Ga1 N4 Sc1 Y2 (space group #47) by r²SCAN+SOC -> volume 12.8 Å3/atom